First-principles data

Q: What does r2SCAN+rVV10 give for the band of the Hf-H stretch of HfH bonded to five C, N and O (one mode per cell) at the reacting site after the step O-Hf(C5H5)(NMe2)2* → O-HfH(C5H5)(NMe2)* + MeN=CH2 (earlier: HfCp(NMe2)3 binds at O-H and loses NMe2 as HNMe2) on alpha-cristobalite SiO₂ (101) surface carrying 4.9 × 10¹⁴ single silanols/cm² (supercell cross-section 1.6 nm²) (remark: not checked against measurements; the product may have lower forms)?
A: The out-of-plane IR intensity per cell is 110 km/mol.

Q: What does r²SCAN give for interstitial H in amorphous InGaZnO4 (charge -1, as a hydroxyl whose O is bonded to Ga at 1.84 Å, Zn at 2.00 Å, with the next O 1.66 Å from H) (remark: a learned potential made the glass; this method's wavenumbers just missed their lab check)?
A: The harmonic wavenumber of the O–H stretching mode is 3135 1/cm, the bond length d(O-H) is 0.995 angstrom and the Bader charge on H is 0.64 e.